Q: What does HSE06 give for CdCN2 (space group I-42d)?
A: The theoretical band gap Eg is 3.78 eV.

Task: estimate the r²SCAN result for ordered CsGaTe0.25Se1.75 (space group #1).
Answer: cell volume per atom 36.0 Å³/atom

Task: estimate the r²SCAN, with faces that a learned potential relaxed and DFT didn't result for La3Co4Si2B2Br (space group #119).
Answer: formation energy of a 5 nm nanoparticle from MLIP-relaxed slabs (no DFT relaxation) -0.536 eV per atom

Q: What does r²SCAN+rVV10 give for K3TbBr6 (space group #14)?
A: The formation energy per atom is -2.07 eV per atom.